## [VO(H₃SiO₄)₂(H₂O)₃]⁺(aq), octahedral, singlet, ligand bound by 2 O, protonated at O ×6; ligand, in any protonation state: silicate
B3LYP-D4/C-PCM with 12 explicit outer waters results
average distance between V and the ligand's coordinating O: 1.787 Å
average V–O(oxo) bond length: 1.575 Å
⟨r(V–OH2)⟩: 2.180 Å
count of donated hydrogen bonds to outer-sphere water: 9
H-bond count with outer waters (solute as acceptor): 5